Compound & Symmetry & Functional & Mean electron mass [electron masses] \\
\hline
Li$_{2}$NaRbTe$_{2}$ & #99 & PBEsol+SOC & 0.23 \\